[r2SCAN+D4] orthorhombic AgAu₃BaMg₆ [Amm2] (remark: doubtful: it includes the strain energy of another functional's geometry): mixing energy relative to BaMg₆Ag₄ and BaMg₆Au₄ in the P-6m2 structure = -7.097 meV atom⁻¹